| compound | case | functional | distance between Ga and its nearest neighbor O in the +2 charge state [Å] | distance of the Ga atom from the lattice site, charge +2 [Å] | distance between Ga and its nearest neighbor O in the 0 charge state [Å] | distance of the Ga atom from the lattice site, charge 0 [Å] | distance between Ga and its nearest neighbor O in the -2 charge state [Å] | distance of the Ga atom from the lattice site, charge -2 [Å] |
|---|---|---|---|---|---|---|---|---|
| rhombohedral perovskite LaAlO3 | Ga on the La site | DD-RSH-CAM | 2.00 | 0.74 | 1.92 | 0.79 | 2.65 | 0.01 |